Task: estimate the rev-vdW-DF2 result for NH2/Ru(0001) (1.02 nm² of surface per periodic cell) (remark: the surface itself rearranges; at best metastable in rev-vdW-DF2; lies above a mixture of thinner and denser layers in rev-vdW-DF2).
Answer: work function (14.7 per nm²) 3.31 eV and mean Bader charge per adsorbate (14.7 per nm²) -0.35 e

Q: What does optB88-vdW//PBE0-D3(BJ) give for the gas-phase reaction Al(dmap)Cl2 → AlHCl2 + CH3N(CH3)CH2C(CH3)O (dmap: 1-dimethylamino-2-propoxide) (remark: the same calculation in ωB97M-V missed its lab check on main-group barriers; the saddle lies below the separated products)?
A: The activation enthalpy at 298 K (one step) is 223.2 kJ/mol.

Q: What does r²SCAN+rVV10 give for an inhibitor layer of butanal (bound by butanal → C4H7O* + H*) on bare TiSi2 (C54) (001) (cell footprint 1.57 nm²) (remark: this method missed its lab check on layers' densities and losses; the slab has a lower form)?
A: The saturation coverage (until sites run out or further molecules gain over 1.4 eV less than the first) is 3.8 molecules per nm².

Q: What does transition-state theory with Eckart tunneling on ωB97M-V//ωB97X-D3(BJ) give for the gas-phase ligand-exchange reaction WOF4 + BH3 → WH(O)F3 + BH2F (remark: not checked against measurements; in ωB97M-V at 300 °C it's limited by collisions, so only an upper bound; overstated, as the saddle lies below the reactants; a second search found a slower path, over a saddle)?
A: The log10 of the rate constant in cm³ molecule⁻¹ s⁻¹ (100 °C, high-pressure limit) is -9.2, the log10 of the rate constant in cm³ molecule⁻¹ s⁻¹ (200 °C, high-pressure limit) is -9.2, the log10 of the rate constant in cm³ molecule⁻¹ s⁻¹ (300 °C, high-pressure limit) is -9.4 and the log10 of the rate constant in cm³ molecule⁻¹ s⁻¹ (400 °C, high-pressure limit) is -9.6.